| formula | symmetry | system | method | shear modulus G [GPa] | Young's modulus (Y) [GPa] | experiment |
|---|---|---|---|---|---|---|
| Mg2GeO4 | P-3m1 | - | r2SCAN meta-GGA | 68 | 172 | Mg2GeO4 (spinel, Fd-3m): shear modulus = 110 GPa (single crystal, 298 K) |
| mcbirneyite (copper(II) orthovanadate) | - | - | r2SCAN+U | 34 | 86 | - |
| GdBiO3 | No. 62 | - | r2SCAN meta-GGA | 52 | 135 | - |
| Ca3GeN | Pm-3m | - | r2SCAN meta-GGA | 43 | 104 | - |
| Y5Ir3 | No. 193 | - | r2SCAN meta-GGA | 25 | 68 | - |
| Cu3InO6 | No. 65 | - | r2SCAN+U | 74 | 197 | - |
| MnPd5 | No. 189 | - | r2SCAN meta-GGA | 52 | 142 | - |
| NbCuSi | No. 129 | - | r2SCAN meta-GGA | 108 | 275 | - |
| titanium diphosphide | No. 62 | - | r2SCAN meta-GGA | 96 | 234 | - |
| Zr2Se3 | C2/m | - | r2SCAN meta-GGA | 42 | 105 | - |
| Mg2PtSi | P63/mmc | - | r2SCAN meta-GGA | 68 | 169 | - |
| Ni2GaO4 | Fd-3m | - | r2SCAN meta-GGA | 52 | 144 | - |
| CaZrN2 | No. 166 | - | r2SCAN meta-GGA | 133 | 319 | - |
| Sc3NiGe2 | No. 62 | - | r2SCAN meta-GGA | 54 | 137 | - |
| Ca2Zr3O8 | C2/m | - | r2SCAN meta-GGA | 52 | 136 | - |
| Ti8C3N2 | No. 12 | - | r2SCAN meta-GGA | 117 | 288 | - |
| ScMoO2 | No. 15 | - | r2SCAN+U | 64 | 167 | - |
| SrSc2F8 | I-42m | - | r2SCAN meta-GGA | 13 | 36 | - |
| CsBaI3 | Pnma | - | r2SCAN meta-GGA | 5 | 14 | - |
| ScTiP | No. 129 | - | r2SCAN meta-GGA | 79.6 | 197 | - |
| ZrTa2Se6 | C2/m | - | r2SCAN+rVV10 | 28 | 68 | - |
| antifluorite Na2S | Fm-3m | - | r2SCAN+rVV10 | 20 | 49 | - |
| ordered Hg0.25Cd0.75Te | No. 121 | - | r2SCAN+rVV10 | 14 | 37 | - |
| GaHf3N2 | No. 160 | - | r2SCAN meta-GGA | 125 | 307 | - |
| AgIn2Te3I | No. 8 | - | r2SCAN+rVV10 | 10 | 27 | - |
| Zr5Ru19P12 | No. 189 | no spin | r2SCAN meta-GGA | 101 | 268 | - |
| Ba5P4 | No. 64 | - | r2SCAN meta-GGA | 19 | 50 | - |
| AgBi5Nb4O18 | No. 8 | - | r2SCAN+rVV10 | 52 | 128 | - |
| Eu2MgH6 | No. 164 | - | r2SCAN meta-GGA | 43 | 101 | - |
| K2NaAs | No. 194 | - | r2SCAN+rVV10 | 12 | 30 | - |
| K6MnS4 | No. 186 | - | r2SCAN meta-GGA | 12 | 32 | - |
| ScMn6Ge6 | No. 191 | - | r2SCAN meta-GGA | 101 | 244 | - |